| Compound | Space group | Functional | Heat of formation [eV per atom] |
|---|---|---|---|
| ScAlO3 | R3c | DFT-LDA | -3.67 |
| SnPb2SiO8 | Immm | TM | -1.52 |
| Y2NiZnC | P4/mmm | DFT (PBEsol) | -0.36 |
| Hf2HgI2Br2 | C2/m | DFT-LDA | -1.08 |